First-principles data

r2SCAN+rVV10 run on BiAg3Se4 (102) (I-42m) finished: surface energy per unit area = 0.37 J/m^2
r²SCAN run on Ga2Ni3Sc (0001) (P6_3/mmc) (remark: on (0001), N next to Ga and Ni, H to Ni) finished: r2SCAN dissociative adsorption energy of NH3 (adjacent fragments) = -0.70 eV